Relaxed structures from a DFT study of interstitial Na at the intrinsic stacking fault on (111) in ZnS (F-43m)

They can include metastable forms and reference structures, such as a clean host or a free molecule. Learned potentials proposed many of the starting structures, and made any amorphous part.

A guest at one site (NaS96Zn96, charge +1), relaxed in r2SCAN:
193
Lattice="11.4345 -6.6017 0 0 13.2034 0 0 0 24.9151" pbc="T T T"
Na 1.905 1.1 1.54
S 9.501 -3.285 2.317
S 7.638 0 2.32
S 11.426 0.013 2.32
S 5.744 3.317 2.317
S 9.521 3.288 2.32
S 3.819 6.615 2.32
S 7.607 6.602 2.32
S 1.905 9.871 2.317
S 5.724 9.889 2.32
S 3.897 -0.049 2.359
S 1.905 3.4 2.359
S 11.348 6.552 2.359
Zn 9.535 -1.087 3.121
Zn 7.63 2.188 3.121
Zn 11.419 2.2 3.12
Zn 5.71 5.514 3.121
Zn 3.825 8.802 3.12
Zn 7.615 8.79 3.12
Zn 11.339 -4.347 3.19
Zn 5.808 -1.153 3.152
Zn 3.905 2.255 3.19
Zn 9.437 5.449 3.152
Zn 1.905 5.607 3.152
Zn 1.905 11.994 3.19
S 9.53 -1.099 5.444
S 7.622 2.199 5.444
S 11.432 2.202 5.444
S 5.715 5.502 5.444
S 3.812 8.803 5.444
S 7.623 8.801 5.444
S 11.428 -4.398 5.479
S 5.728 -1.107 5.462
S 3.816 2.204 5.479
S 1.905 5.514 5.462
S 9.517 5.495 5.463
S 1.905 12.097 5.479
Zn 7.634 -2.207 6.244
Zn 11.431 -2.183 6.247
Zn 1.905 1.1 6.247
Zn 5.733 1.094 6.247
Zn 9.528 1.1 6.233
Zn 3.813 4.419 6.247
Zn 7.61 4.394 6.244
Zn 11.42 4.39 6.247
Zn 1.905 7.716 6.244
Zn 5.717 7.702 6.233
Zn 9.512 7.696 6.247
Zn 3.825 10.992 6.247
S 3.813 -2.201 8.565
S 7.626 -2.203 8.563
S 1.905 1.1 8.564
S 5.719 1.099 8.565
S 9.528 1.101 8.556
S 0 4.404 8.565
S 3.811 4.404 8.565
S 7.619 4.399 8.563
S 11.431 4.4 8.565
S 1.905 7.707 8.563
S 5.717 7.702 8.556
S 9.526 7.701 8.565
Zn 5.72 -3.303 9.348
Zn 9.53 -3.302 9.35
Zn 3.813 -0.001 9.349
Zn 7.626 -0.001 9.348
Zn 11.433 0.004 9.348
Zn 1.905 3.303 9.348
Zn 5.715 3.3 9.35
Zn 9.525 3.299 9.348
Zn 3.811 6.606 9.347
Zn 7.618 6.6 9.348
Zn 11.432 6.601 9.349
Zn 1.905 9.905 9.35
S 5.717 -3.301 11.676
S 9.529 -3.301 11.678
S -0.001 0 11.677
S 3.811 0 11.677
S 7.623 0 11.676
S 1.905 3.301 11.677
S 5.716 3.301 11.678
S 9.527 3.3 11.676
S -0.001 6.603 11.676
S 3.811 6.603 11.676
S 7.621 6.602 11.676
S 1.905 9.903 11.678
Zn 9.527 -5.502 12.457
Zn 3.812 -2.201 12.457
Zn 7.622 -2.2 12.457
Zn 1.905 1.101 12.458
Zn 5.717 1.1 12.457
Zn 9.528 1.101 12.46
Zn -0.001 4.402 12.457
Zn 3.811 4.402 12.457
Zn 7.622 4.402 12.457
Zn 11.433 4.401 12.457
Zn 1.905 7.702 12.457
Zn 5.717 7.702 12.46
S 9.528 -5.501 14.791
S 3.811 -2.201 14.791
S 7.62 -2.199 14.791
S 11.433 -2.2 14.791
S 1.905 1.101 14.791
S 5.717 1.101 14.791
S 9.528 1.101 14.793
S 3.811 4.401 14.791
S 7.624 4.403 14.791
S 1.905 7.7 14.791
S 5.717 7.702 14.793
S -0.001 11.003 14.791
Zn 11.433 -6.602 15.56
Zn 5.716 -3.3 15.563
Zn 9.526 -3.299 15.558
Zn 3.811 0 15.56
Zn 7.622 0.001 15.563
Zn 1.905 3.302 15.56
Zn 5.719 3.302 15.558
Zn 9.529 3.301 15.563
Zn -0.001 6.601 15.563
Zn 3.811 6.601 15.563
Zn 7.623 6.603 15.563
Zn 1.905 9.9 15.558
S 5.714 -3.3 17.898
S 9.522 -3.297 17.893
S -0.001 0 17.895
S 3.811 0 17.895
S 7.62 0.002 17.898
S 11.433 -0.002 17.898
S 1.905 3.301 17.895
S 5.723 3.305 17.893
S 9.531 3.302 17.898
S 3.811 6.599 17.898
S 7.624 6.604 17.898
S 1.905 9.896 17.893
Zn 11.427 -4.397 18.646
Zn 3.818 2.205 18.646
Zn 1.905 12.096 18.646
Zn 7.619 -4.399 18.661
Zn 5.716 -1.1 18.662
Zn 9.525 -1.098 18.661
Zn 7.625 2.203 18.661
Zn 1.905 5.501 18.662
Zn 5.72 5.504 18.661
Zn 9.528 5.502 18.662
Zn -0.001 8.799 18.661
Zn 3.811 8.799 18.661
S 7.616 -4.397 21.002
S 11.421 -4.393 20.989
S 5.716 -1.1 21.005
S 9.521 -1.097 21.002
S 3.824 2.208 20.989
S 7.628 2.205 21.002
S 1.905 5.501 21.005
S 5.723 5.505 21.002
S 9.529 5.502 21.005
S 0 8.795 21.002
S 3.81 8.795 21.002
S 1.905 12.088 20.989
Zn 1.905 1.101 21.659
Zn 7.621 -2.2 21.773
Zn 11.427 -2.192 21.755
Zn 5.727 1.102 21.755
Zn 9.528 1.101 21.773
Zn 3.817 4.41 21.755
Zn 7.624 4.402 21.773
Zn 11.43 4.392 21.755
Zn 1.905 7.701 21.773
Zn 5.717 7.702 21.773
Zn 9.518 7.704 21.755
Zn 3.815 10.993 21.755
S 1.905 1.1 24.014
S 7.619 -2.199 24.117
S 11.407 -2.18 24.104
S 5.747 1.113 24.104
S 9.528 1.1 24.115
S 3.837 4.422 24.104
S 7.625 4.403 24.117
S 11.43 4.368 24.104
S 1.905 7.699 24.117
S 5.717 7.702 24.115
S 9.497 7.715 24.104
S 3.815 10.97 24.104
Zn 3.908 -0.056 24.817
Zn 1.905 3.413 24.817
Zn 11.337 6.546 24.817
Zn 9.518 -3.295 24.896
Zn 7.64 -0.007 24.899
Zn 11.431 0.019 24.899
Zn 5.727 3.307 24.896
Zn 9.513 3.289 24.899
Zn 3.814 6.621 24.899
Zn 7.605 6.595 24.899
Zn 1.905 9.891 24.895
Zn 5.732 9.891 24.899

A guest at one site (NaS96Zn96, charge +1), relaxed in r2SCAN:
193
Lattice="11.4345 -6.6017 0 0 13.2034 0 0 0 24.9151" pbc="T T T"
Zn 11.43 -6.594 0.01
Zn 5.729 -3.302 0.014
Zn 9.531 -3.295 0
Zn 3.816 0.008 0.01
Zn 7.623 0.003 0
Zn 11.433 0.007 0
Zn 1.906 3.319 0.014
Zn 5.715 3.307 0
Zn 9.517 3.3 0.014
Zn 3.813 6.609 0
Zn 7.624 6.605 0
Zn 1.906 9.903 0.01
S 5.722 -3.298 2.339
S 9.531 -3.296 2.328
S 0 0.006 2.337
S 3.812 0.006 2.337
S 7.622 0.004 2.328
S 1.906 3.311 2.339
S 5.715 3.306 2.328
S 9.524 3.304 2.339
S -0.001 6.609 2.328
S 3.812 6.609 2.328
S 7.624 6.606 2.328
S 1.906 9.908 2.337
Zn 7.628 -4.399 3.106
Zn 1.906 -1.095 3.111
Zn 5.718 -1.096 3.108
Zn 9.529 -1.095 3.102
Zn 0 2.207 3.108
Zn 3.811 2.207 3.108
Zn 7.618 2.203 3.106
Zn 1.906 5.513 3.106
Zn 5.717 5.507 3.102
Zn 9.528 5.506 3.108
Zn -0.001 8.807 3.108
Zn 3.813 8.807 3.108
S 7.627 -4.398 5.438
S 1.906 -1.095 5.444
S 5.716 -1.096 5.441
S 9.529 -1.095 5.435
S 0.001 2.205 5.44
S 3.81 2.205 5.441
S 7.62 2.204 5.438
S 1.906 5.511 5.438
S 5.717 5.507 5.435
S 9.53 5.506 5.441
S 0 8.809 5.44
S 3.811 8.809 5.441
Zn 9.531 -5.497 6.21
Zn 3.812 -2.195 6.212
Zn 7.623 -2.196 6.202
Zn 1.906 1.106 6.212
Zn 5.715 1.104 6.21
Zn 9.528 1.106 6.202
Zn 0.001 4.407 6.202
Zn 3.811 4.407 6.202
Zn 7.623 4.405 6.202
Zn 1.906 7.71 6.21
Zn 5.718 7.708 6.202
Zn 0 11.008 6.212
S 9.529 -5.496 8.548
S 7.62 -2.196 8.539
S 5.717 1.105 8.548
S 9.53 1.109 8.539
S 0.002 4.404 8.539
S 3.809 4.404 8.539
S 7.626 4.406 8.539
S 1.906 7.708 8.548
S 5.716 7.71 8.539
S 3.811 -2.195 8.553
S 1.906 1.105 8.553
S 0.001 11.009 8.553
Zn 5.718 -3.296 9.316
Zn 9.527 -3.29 9.304
Zn -0.001 0.006 9.319
Zn 3.812 0.006 9.319
Zn 7.628 0.004 9.304
Zn 11.431 0.002 9.304
Zn 1.906 3.307 9.316
Zn 5.719 3.311 9.304
Zn 9.528 3.306 9.316
Zn 3.815 6.603 9.304
Zn 7.618 6.606 9.304
Zn 1.906 9.907 9.32
S 9.524 -3.283 11.649
S 7.636 0.003 11.649
S 11.426 -0.005 11.649
S 5.722 3.319 11.649
S 3.82 6.597 11.649
S 7.61 6.605 11.649
S 11.43 -6.594 11.674
S 5.718 -3.296 11.665
S 3.816 0.008 11.674
S 1.906 3.307 11.665
S 9.529 3.306 11.665
S 1.906 9.903 11.674
Zn 9.507 -5.483 12.381
Zn 3.816 -2.198 12.428
Zn 7.621 -2.191 12.434
Zn 11.432 -2.199 12.435
Zn 1.906 1.11 12.428
Zn 5.739 1.118 12.381
Zn 9.534 1.105 12.434
Zn 3.814 4.402 12.435
Zn 7.625 4.411 12.434
Zn 11.43 4.404 12.428
Zn 1.906 7.682 12.381
Zn 5.712 7.707 12.435
S 9.408 -5.426 14.735
S 5.838 1.175 14.735
S 1.906 7.568 14.735
S 3.807 -2.192 14.79
S 7.604 -2.175 14.781
S 11.427 -2.222 14.781
S 1.906 1.1 14.79
S 9.556 1.112 14.781
S 3.819 4.38 14.781
S 7.642 4.427 14.781
S 5.69 7.714 14.781
S 0.005 11.011 14.79
Zn 11.229 -6.478 15.484
Zn 4.017 0.124 15.484
Zn 1.906 9.671 15.484
Zn 5.723 -3.299 15.578
Zn 9.503 -3.249 15.583
Zn 7.677 0.005 15.583
Zn 11.407 -0.041 15.583
Zn 1.906 3.313 15.578
Zn 9.523 3.303 15.578
Zn 5.743 3.353 15.583
Zn 3.839 6.561 15.583
Zn 7.57 6.606 15.583
Na 1.906 -1.095 16.353
S 11.433 -6.596 17.904
S 5.718 -3.296 17.905
S 9.526 -3.294 17.907
S 3.813 0.006 17.904
S 7.625 0.007 17.907
S 1.906 3.307 17.905
S 5.72 3.307 17.907
S 9.528 3.306 17.905
S 0 6.604 17.907
S 3.811 6.604 17.907
S 7.621 6.609 17.907
S 1.906 9.907 17.904
Zn 7.624 -4.396 18.697
Zn 5.732 -1.103 18.697
Zn 9.529 -1.095 18.701
Zn 0 2.223 18.697
Zn 3.812 2.223 18.697
Zn 7.623 2.206 18.697
Zn 11.42 2.197 18.697
Zn 1.906 5.507 18.697
Zn 5.717 5.507 18.701
Zn 9.514 5.498 18.697
Zn 3.826 8.799 18.697
Zn 1.906 -1.095 18.94
S 7.623 -4.396 21.021
S 5.719 -1.094 21.021
S 9.529 -1.095 21.023
S -0.001 2.207 21.021
S 3.813 2.207 21.021
S 7.623 2.206 21.021
S 1.906 5.507 21.021
S 5.717 5.507 21.023
S 9.527 5.507 21.021
S 0 8.806 21.021
S 3.812 8.806 21.021
S 1.906 -1.095 21.169
Zn 9.527 -5.495 21.811
Zn 3.854 -2.22 21.849
Zn 7.627 -2.197 21.809
Zn 5.72 1.107 21.811
Zn 9.525 1.104 21.809
Zn 1.906 1.155 21.848
Zn 0 4.411 21.809
Zn 3.812 4.411 21.809
Zn 7.619 4.404 21.809
Zn 11.392 4.382 21.849
Zn 1.906 7.705 21.811
Zn 5.721 7.705 21.809
S 9.529 -5.496 24.134
S 7.624 -2.197 24.134
S 5.717 1.105 24.134
S 9.527 1.105 24.134
S 0.001 4.408 24.134
S 3.811 4.408 24.134
S 7.622 4.405 24.134
S 1.906 7.708 24.134
S 5.719 7.707 24.134
S 3.82 -2.2 24.162
S 1.906 1.115 24.162
S 11.426 4.402 24.162

A guest at one site (NaS96Zn96, charge +1), relaxed in r2SCAN:
193
Lattice="11.4345 -6.6017 0 0 13.2034 0 0 0 24.9151" pbc="T T T"
S 9.527 -3.294 2.309
S 0.006 0.003 2.312
S 3.816 -0.013 2.295
S 7.627 0.003 2.312
S 11.432 0.006 2.309
S 1.897 3.311 2.295
S 5.735 3.311 2.296
S 9.539 3.308 2.309
S 3.816 6.603 2.312
S 7.635 6.607 2.309
S 1.911 9.898 2.309
S 5.721 9.898 2.309
Zn 3.816 2.203 2.966
Zn 7.628 -4.398 3.079
Zn 11.429 -4.397 3.062
Zn 5.726 -1.107 3.062
Zn 9.532 -1.097 3.08
Zn 7.638 2.205 3.062
Zn 1.904 5.512 3.062
Zn 5.729 5.512 3.062
Zn 9.535 5.505 3.08
Zn 0.005 8.805 3.079
Zn 3.816 8.803 3.08
Zn 1.907 12.096 3.062
S 3.816 2.203 5.321
S 7.628 -4.398 5.421
S 11.408 -4.385 5.411
S 5.726 -1.131 5.411
S 9.53 -1.096 5.424
S 7.659 2.216 5.411
S 1.884 5.524 5.411
S 5.749 5.524 5.411
S 9.537 5.506 5.424
S 0.005 8.805 5.421
S 3.816 8.801 5.424
S 1.906 12.072 5.411
Zn 1.813 1.047 6.123
Zn 5.819 1.047 6.123
Zn 3.816 4.516 6.123
Zn 7.642 -2.21 6.206
Zn 11.428 -2.192 6.203
Zn 9.551 1.096 6.206
Zn 7.639 4.41 6.203
Zn 11.424 4.392 6.206
Zn 1.907 7.723 6.206
Zn 5.725 7.723 6.206
Zn 9.516 7.698 6.206
Zn 3.816 10.993 6.203
Na 3.816 2.203 7.764
S 7.635 -2.212 8.542
S 11.411 -2.182 8.539
S 9.549 1.104 8.542
S 7.656 4.42 8.539
S 11.432 4.39 8.542
S 1.902 7.718 8.542
S 5.73 7.718 8.542
S 9.518 7.706 8.542
S 3.816 10.973 8.539
S 1.823 1.053 8.578
S 5.809 1.053 8.578
S 3.816 4.504 8.578
Zn 5.737 -3.299 9.349
Zn 9.525 -3.31 9.349
Zn 9.542 3.291 9.349
Zn 0.011 6.618 9.349
Zn 7.621 6.618 9.349
Zn 1.896 9.904 9.349
Zn 3.816 -0.107 9.415
Zn 7.72 -0.05 9.376
Zn 1.815 3.359 9.415
Zn 5.817 3.359 9.415
Zn 11.347 6.551 9.376
Zn 3.816 6.711 9.376
S 5.724 -3.295 11.676
S 9.535 -3.302 11.676
S 3.816 -0.002 11.706
S 7.641 -0.005 11.69
S 1.906 3.306 11.706
S 5.726 3.306 11.706
S 9.531 3.3 11.676
S 0.008 6.604 11.676
S 3.816 6.62 11.69
S 7.624 6.605 11.676
S 11.426 6.597 11.69
S 1.908 9.908 11.676
Zn 9.523 -5.497 12.479
Zn 7.631 -2.207 12.479
Zn 11.424 -2.189 12.485
Zn 1.895 1.094 12.478
Zn 5.737 1.094 12.478
Zn 9.543 1.105 12.479
Zn 3.816 4.421 12.478
Zn 7.643 4.412 12.485
Zn 1.904 7.712 12.479
Zn 5.728 7.712 12.479
Zn 0.001 10.996 12.479
Zn 3.816 10.988 12.485
S 9.532 -5.498 14.802
S 3.816 -2.202 14.806
S 7.627 -2.2 14.802
S 1.909 1.102 14.8
S 5.723 1.102 14.8
S 9.535 1.104 14.802
S 0.001 4.406 14.806
S 3.816 4.406 14.8
S 7.631 4.406 14.806
S 1.909 7.705 14.802
S 5.724 7.705 14.802
S 0.005 11.004 14.802
Zn 5.723 -3.3 15.587
Zn 9.531 -3.299 15.587
Zn 0.002 0.001 15.583
Zn 3.816 0.001 15.582
Zn 7.63 0.001 15.583
Zn 1.909 3.304 15.582
Zn 5.723 3.304 15.582
Zn 9.535 3.303 15.587
Zn 0.004 6.607 15.587
Zn 3.816 6.607 15.583
Zn 7.628 6.606 15.587
Zn 1.909 9.904 15.587
S 5.722 -3.299 17.911
S 9.533 -3.298 17.911
S 0.005 0.003 17.907
S 3.816 0.003 17.906
S 7.627 0.003 17.907
S 1.91 3.304 17.906
S 5.722 3.303 17.906
S 9.534 3.304 17.911
S 0.004 6.605 17.911
S 3.816 6.604 17.907
S 7.628 6.605 17.911
S 1.91 9.905 17.911
Zn 7.628 -4.398 18.687
Zn 1.911 -1.097 18.682
Zn 5.722 -1.097 18.682
Zn 9.532 -1.097 18.684
Zn 0.005 2.203 18.682
Zn 3.816 2.203 18.681
Zn 7.627 2.203 18.682
Zn 1.911 5.504 18.682
Zn 5.722 5.504 18.682
Zn 9.535 5.505 18.684
Zn 0.005 8.805 18.687
Zn 3.816 8.804 18.684
S 7.628 -4.398 21.017
S 1.911 -1.098 21.013
S 5.721 -1.098 21.013
S 9.531 -1.096 21.014
S 0.005 2.204 21.013
S 3.816 2.203 21.012
S 7.627 2.204 21.013
S 1.91 5.504 21.013
S 5.722 5.504 21.013
S 9.536 5.506 21.014
S 0.005 8.805 21.017
S 3.816 8.802 21.014
Zn 9.535 -5.498 21.784
Zn 3.816 -2.201 21.779
Zn 7.626 -2.197 21.784
Zn 1.91 1.103 21.78
Zn 5.722 1.103 21.78
Zn 9.532 1.104 21.784
Zn 0.002 4.405 21.779
Zn 3.816 4.404 21.78
Zn 7.63 4.405 21.779
Zn 1.91 7.703 21.784
Zn 5.722 7.703 21.784
Zn 0.006 11.006 21.784
S 9.536 -5.497 24.12
S 7.625 -2.197 24.12
S 11.433 -2.194 24.114
S 1.91 1.103 24.117
S 5.722 1.103 24.117
S 9.531 1.105 24.12
S 3.816 4.404 24.117
S 7.634 4.407 24.114
S 1.91 7.702 24.12
S 5.723 7.702 24.12
S 0.008 11.007 24.12
S 3.816 10.999 24.114
Zn 5.722 -3.302 24.883
Zn 9.53 -3.296 24.883
Zn 0.005 0.003 24.884
Zn 3.816 -0.005 24.868
Zn 7.627 0.003 24.884
Zn 1.904 3.307 24.868
Zn 5.729 3.307 24.868
Zn 9.537 3.306 24.883
Zn 0.001 6.606 24.883
Zn 3.816 6.604 24.884
Zn 7.631 6.606 24.883
Zn 1.911 9.901 24.883

A guest at one site (NaS96Zn96, charge +1), relaxed in r2SCAN:
193
Lattice="11.4345 -6.6017 0 0 13.2034 0 0 0 24.9151" pbc="T T T"
S 5.716 -3.298 2.315
S 9.531 -3.302 2.315
S 3.811 0.002 2.322
S 7.623 -0.001 2.32
S 1.906 3.3 2.322
S 5.715 3.3 2.322
S 9.525 3.3 2.315
S 0.002 6.6 2.315
S 3.811 6.603 2.32
S 7.62 6.6 2.315
S 11.433 6.601 2.32
S 1.906 9.905 2.315
Zn 7.622 -4.401 3.076
Zn 1.905 -1.099 3.09
Zn 5.717 -1.099 3.09
Zn 9.531 -1.102 3.086
Zn 0 2.2 3.09
Zn 3.811 2.201 3.096
Zn 7.621 2.2 3.09
Zn 1.906 5.501 3.09
Zn 5.715 5.501 3.09
Zn 9.526 5.5 3.086
Zn -0.001 8.802 3.076
Zn 3.811 8.805 3.086
S 7.622 -4.401 5.411
S 1.905 -1.099 5.43
S 5.717 -1.099 5.43
S 9.533 -1.103 5.424
S 0.001 2.199 5.43
S 3.811 2.2 5.437
S 7.621 2.199 5.43
S 1.907 5.501 5.43
S 5.715 5.501 5.43
S 9.523 5.499 5.424
S -0.001 8.802 5.411
S 3.811 8.808 5.424
Zn 3.811 -2.198 6.197
Zn 7.625 -2.205 6.18
Zn 1.905 1.1 6.199
Zn 5.717 1.1 6.199
Zn 9.533 1.1 6.179
Zn 0.002 4.4 6.197
Zn 3.811 4.402 6.199
Zn 7.62 4.4 6.197
Zn 11.431 4.397 6.179
Zn 1.903 7.707 6.18
Zn 5.719 7.707 6.18
Zn 9.523 7.702 6.179
S 3.811 -2.195 8.543
S 7.628 -2.213 8.52
S 9.542 1.101 8.52
S 0.005 4.398 8.543
S 7.617 4.398 8.543
S 11.428 4.388 8.52
S 1.897 7.713 8.52
S 5.724 7.713 8.52
S 9.514 7.703 8.52
S 1.901 1.098 8.55
S 5.72 1.098 8.551
S 3.811 4.405 8.551
Zn 5.719 -3.295 9.304
Zn 9.532 -3.306 9.304
Zn 3.811 0.001 9.314
Zn 7.644 -0.013 9.254
Zn 1.906 3.3 9.314
Zn 5.716 3.3 9.314
Zn 9.524 3.295 9.304
Zn 0.006 6.601 9.304
Zn 3.811 6.627 9.254
Zn 7.616 6.601 9.304
Zn 11.412 6.589 9.254
Zn 1.902 9.908 9.304
S 7.731 -0.063 11.607
S 11.325 6.539 11.607
S 3.811 6.727 11.607
S 5.723 -3.273 11.652
S 9.549 -3.321 11.652
S 3.811 0.024 11.683
S 1.926 3.289 11.683
S 5.696 3.289 11.683
S 9.507 3.281 11.652
S 0.027 6.593 11.652
S 7.595 6.593 11.652
S 1.899 9.931 11.652
Zn 3.811 -2.198 12.448
Zn 1.719 0.993 12.364
Zn 5.903 0.993 12.364
Zn 0.002 4.4 12.448
Zn 7.62 4.399 12.448
Zn 3.811 4.616 12.364
Zn 7.649 -2.242 12.45
Zn 9.577 1.097 12.451
Zn 11.407 4.36 12.45
Zn 1.883 7.746 12.451
Zn 5.739 7.746 12.451
Zn 9.479 7.699 12.45
Na 3.811 2.2 13.474
S 7.627 -2.209 14.781
S 11.422 -2.193 14.783
S 1.863 1.076 14.783
S 5.759 1.076 14.784
S 9.537 1.1 14.781
S 3.811 4.45 14.783
S 7.635 4.408 14.783
S 11.43 4.393 14.781
S 1.901 7.71 14.781
S 5.721 7.71 14.781
S 9.519 7.702 14.781
S 3.811 10.989 14.783
Zn 5.723 -3.3 15.581
Zn 9.526 -3.307 15.581
Zn 3.811 -0.052 15.608
Zn 7.676 -0.031 15.596
Zn 1.86 3.327 15.608
Zn 5.762 3.327 15.608
Zn 9.531 3.295 15.581
Zn 0.004 6.607 15.581
Zn 7.619 6.607 15.581
Zn 11.38 6.571 15.596
Zn 3.811 6.663 15.596
Zn 1.899 9.903 15.581
S 5.717 -3.301 17.903
S 9.528 -3.302 17.903
S 3.811 0 17.911
S 7.626 -0.002 17.909
S 1.905 3.301 17.911
S 5.717 3.301 17.911
S 9.528 3.3 17.903
S 0 6.602 17.902
S 3.811 6.606 17.909
S 7.622 6.602 17.903
S 11.43 6.599 17.909
S 1.904 9.903 17.903
Zn 7.622 -4.401 18.691
Zn 11.426 -4.403 18.694
Zn 5.722 -1.106 18.694
Zn 9.534 -1.104 18.694
Zn 3.811 2.201 18.696
Zn 7.63 2.199 18.694
Zn 1.903 5.509 18.694
Zn 5.719 5.509 18.694
Zn 9.523 5.498 18.694
Zn -0.001 8.802 18.691
Zn 3.811 8.809 18.694
Zn 1.9 12.097 18.694
S 7.622 -4.401 21.015
S 1.905 -1.1 21.016
S 5.717 -1.1 21.016
S 9.53 -1.101 21.016
S 0 2.2 21.016
S 3.811 2.201 21.017
S 7.622 2.2 21.016
S 1.906 5.502 21.016
S 5.716 5.502 21.016
S 9.527 5.501 21.016
S -0.001 8.802 21.015
S 3.811 8.804 21.016
Zn 3.811 -2.2 21.797
Zn 7.623 -2.201 21.797
Zn 1.904 1.1 21.799
Zn 5.717 1.1 21.799
Zn 9.529 1.1 21.797
Zn 0 4.4 21.797
Zn 3.811 4.402 21.799
Zn 7.621 4.401 21.797
Zn 11.433 4.4 21.797
Zn 1.905 7.703 21.797
Zn 5.717 7.703 21.797
Zn 9.527 7.701 21.797
S 3.811 -2.198 24.124
S 7.623 -2.2 24.124
S 1.905 1.1 24.126
S 5.717 1.1 24.126
S 9.528 1.099 24.124
S 0.001 4.4 24.124
S 3.811 4.401 24.126
S 7.62 4.4 24.124
S 11.433 4.401 24.124
S 1.906 7.703 24.124
S 5.716 7.703 24.124
S 9.528 7.701 24.124
Zn 11.433 -6.602 24.902
Zn 5.716 -3.3 24.898
Zn 9.529 -3.301 24.898
Zn 3.811 0.001 24.903
Zn 7.623 0 24.902
Zn 1.906 3.3 24.903
Zn 5.716 3.3 24.903
Zn 9.527 3.3 24.898
Zn 0 6.601 24.898
Zn 3.811 6.602 24.902
Zn 7.621 6.601 24.898
Zn 1.905 9.904 24.898
